DFT results

| compound | symmetry | case | functional | remark | Al 2p binding energy shift with respect to the pristine bulk [eV] |
|---|---|---|---|---|---|
| alpha-Al2O3 | R-3c | vacancy of O next to a vacancy of O, charge +2, atom: Al with 5 O at 1.82 to 1.94 Å, 2.1 Å from the defect | HSE06 ΔSCF on r2SCAN geometries | such values missed their lab check, which had only other elements | 0.79 |